At the hybrid DFT (HSE06) level, WN2 [P6_422, #181] shows a theoretical least direct gap of 1.79 eV, a theoretical band gap with spin-orbit coupling of 1.61 eV, a density of 5.68 g/cm³ and an energy above competing phases of 227 meV/atom. In experiments on WN2 (hexagonal), the density is 7700 kg/m³.

According to hybrid DFT (HSE06), Cu2GeTeS2 [Imm2, #44] has a theoretical least direct gap of 1.23 eV and a theoretical band gap with spin-orbit coupling of 1.00 eV.